Simulation summary

| Formula | Symmetry | Case | Method | Remark | Result |
|---|---|---|---|---|---|
| amorphous indium zinc oxide with an atomic In:Zn ratio of 1:1 | - | O atom (bonded to 3 In and 1 Zn; 3.16 Å from the defect) at interstitial H (charge -1; as H on metal; nearest metals In at 2.0 Å, In at 2.0 Å, Zn at 2.8 Å, In at 2.9 Å and In at 3.8 Å) | r2SCAN | such values missed their lab check; a learned potential made the glass; usually not the lowest form at this charge; the sign means little, as η is near 1 | quadrupole coupling C_Q of ¹⁷O -2.31 MHz; field-gradient asymmetry η 0.96 |
| Hf(NMe2)4 adsorbed on amorphous HfO2 with 6.7 F per nm² | - | molecularly adsorbed at 0.84 per nm² | RPA@PBEsol//r2SCAN+rVV10 | not checked against measurements; one small patch, and a learned potential made the glass; the surface is metastable, as it has a lower form | adsorption energy (negative if bound) -2.59 eV |
| amorphous TaC with one Ta atom replaced by Au | - | sample mean, one value per site | r2SCAN | a learned potential made the glass | Bader charge of Au -0.30 e; Bader volume of Au 19.2 Å³; magnetic moment of Au 0.0 μB; distance from Au to its nearest atom 2.21 Å |
| lutetium-doped wurtzite Al0.83Sc0.17N (12.5% of cation sites) | - | fully relaxed Al34Sc8Lu6N48 supercell, one special quasi-random structure | PBEsol | the same calculation in r2SCAN+rVV10 missed its lab check | electromechanical coupling kt² 19.5 % |
| amorphous SiO2 with 4.1 OH per nm² | - | HfCl4 adsorbed on a full inhibitor layer of acetic acid (bound by AcOH + OH* → C2H3O2* + H2O; 3.4 per nm²), 1.45 nm² cell | r2SCAN+rVV10 | not checked against measurements; one patch of a glass that a learned potential made; the slab has a lower form | molecular adsorption energy (negative if bound) -1.36 eV |
| reactant complex of the gas-phase reaction Hf(CH3O)(MeCp)2(CH3) + SiH3OH → Hf(OSiH3)(MeCp)2(CH3) + CH3OH | - | singlet; second reactant: a molecular model of a lone silanol, in its smallest model; surface modeled: silica | r2SCAN-D4//ωB97X-D3(BJ) | not checked against measurements | enthalpy at 298 K relative to the separated reactants -37.1 kJ/mol |
| clean (0001) surface of ruthenium | - | Br atom (bonded to Ti, and to Ru of the surface; one of 2 alike) of intact adsorbed TiBr4, surface coverage 0.99 nm⁻² | r2SCAN ΔSCF on r2SCAN+rVV10 geometries | not checked against measurements; partly dissociated, with a bond stretched by over 18% | core-level Br 3d5/2 binding-energy shift (relative to Br bonded to Ti in gaseous TiBr4, after adding the adsorbate-free surface's work function) -1.92 eV; initial-state part of the Br 3d5/2 shift (relative to Br bonded to Ti in gaseous TiBr4, after adding the adsorbate-free surface's work function) 0.33 eV; final-state (screening) part of the Br 3d5/2 shift (relative to Br bonded to Ti in gaseous TiBr4, after adding the adsorbate-free surface's work function) -2.25 eV |
| loss of one O atom from adsorbed OSiO to the surface, forming SiO* and O*, on Al-terminated Al3Ta(110) | - | - | optB88-vdW//rev-vdW-DF2 | the same calculation in rev-vdW-DF2 missed its lab check; the surface itself rearranges; only an estimate, as no saddle converged; the top lies below the separated reactants or products | activation barrier from the adsorbed reactant 0.39 eV |
| gas-phase reaction SiH4 + NH3 → SiH3(NH2) + H2 | - | - | CCSD(T)//PBE0-D3(BJ) | - | reaction enthalpy at 298 K -30.4 kJ/mol |
| AlN (wurtzite), Ca content 25% and Ti content 25% of cation sites | - | fully relaxed Al24Ca12Ti12N48 supercell, one special quasi-random structure | r2SCAN | the same calculation in r2SCAN+rVV10 missed its lab check | electromechanical coupling kt² 11.3 % |
| defective CaTiO3 in the perovskite structure with 1 O vacancy and 2 Ti-site Sc per 8 f.u. | - | minimum-energy configuration among those sampled, fully optimized, P1 symmetry, a ≤ b ≤ c in pseudocubic notation | LDA | the same calculation in PBEsol on the r2SCAN+rVV10 structure missed its lab check | optical permittivity along a 5.44; optical permittivity along b 5.41; optical permittivity along c 5.16 |
| bare molybdenum(110) | - | reaction [C5H14NSi]* + Mo(MeCp)(CO)2(NO) → MeCp* + [C5H14NSi]Mo(CO)2(NO)* (Mo(MeCp)(CO)2(NO) = dicarbonyl(methylcyclopentadienyl)(nitrosyl)molybdenum) at a full inhibitor layer of (dimethylamino)trimethylsilane (bound by SiMe3(NMe2) → SiC5H14N* + ½ H2; 2.0 per nm²), cell footprint 1.54 nm² | optB88-vdW//r2SCAN+rVV10 | not checked against measurements; from a constrained structure, not a true saddle | transition-state energy (relative to the separated reactants) 1.59 eV; activation barrier (from the adsorbed state) 2.25 eV |
| pseudomorphic Ni on W(110) | - | - | rev-vdW-DF2 | the same calculation in r2SCAN+rVV10 missed its lab check on wetting; the program warned about an electronic state | binding energy per atom of the first monolayer against free atoms (positive if bound) 5.31 eV |
| diamond cubic Si | Fd-3m | Sn on Si's site next to interstitial N, charge 0, spin 1/2, about Cs symmetry, nucleus: Si with 1 N at 1.76 Å, 3 Si at 2.32 to 2.65 Å and 1 Sn at 2.63 Å, 2.65 Å from the atom with the most spin | HSE06 | sensitive to the k-mesh | net spin on the atom (in its Voronoi cell) 0.040 electrons; net s spin on the atom (in its PAW sphere) 0.004 electrons; net p spin on the atom (in its PAW sphere) 0.006 electrons; net d spin on the atom (in its PAW sphere) 0.005 electrons |
| loss of one Cl atom from adsorbed Al(CH3)2ClF to the surface, forming Al(CH3)2F* and Cl*, on Al-terminated RuAl(100) | - | - | r2SCAN+rVV10//rev-vdW-DF2 | this method puts whole depositions too far uphill | reaction energy (each species adsorbed separately) -0.07 eV |
| ordered Hf0.5Zr0.5O2 | #7 | Al(Zr)-Al(Zr), polar orthorhombic phase, Hf and Zr in alternate (001) planes, charge -2, atom: Al with 6 O at 1.90 to 2.15 Å, part of the defect | PBEsol ΔSCF on r2SCAN geometries | such values missed their lab check, which had only other elements | core-level Al 2p binding-energy shift (relative to Al on Hf's site at charge -1) -0.21 eV |